Simulation summary

| compound | space group | system | method | remark | result |
|---|---|---|---|---|---|
| monoclinic Al2 As3 Ga1 In3 Sb3 | Pm | 2 + 2 superlattice | r²SCAN | doubtful: it includes the strain energy of another functional's geometry | ΔEf -0.32 eV/atom |
| Sb2 Sn1 Te4 | - | two-dimensional crystal, two layers, turned 180°, Te over Te | HSE06@PBE | - | VBM depth below vacuum 4.87 eV |